DFT results

We ran PBE on cryolite-type Na$_{3}$YBr$_{6}$ in P2$_{1}$/c and found that its calculated electronic band gap is 4.26 eV.